We ran r²SCAN on HSE06 geometries on antisite nitrogen on the boron sublattice in c-boron nitride (charge -1, spin 1/2, about Cs symmetry, nucleus: B with 4 N at 1.55 to 1.61 Å, 3.11 Å from the atom with the most spin, mean of 2 alike) (remark: in a test radical the isotropic part was over 25% off the all-electron value) and found that its isotropic component of the boron-11 hyperfine interaction is 4.64 MHz and its axial part b of the boron-11 hyperfine tensor (where A∥ = a + 2b) is 1.43 MHz.